Q: What does PET-OMat-S (machine-learned potential) give for Ta5NbC6 [No. 164]?
A: The atomic volume is 11.3 Å^3/atom.

Task: estimate the DFT-LDA result for Sr3Li [Pm-3m].
Answer: atomic volume 42.4 Å^3/atom

Q: What does TM give for MgCu2SiO4 [No. 12]?
A: The atomic volume is 10.1 Å^3/atom.

Q: What does HSE give for AlGa4N2As3 [No. 160] (+1% isotropic strain within the (0001) plane)?
A: The atomic volume is 18.2 Å^3/atom.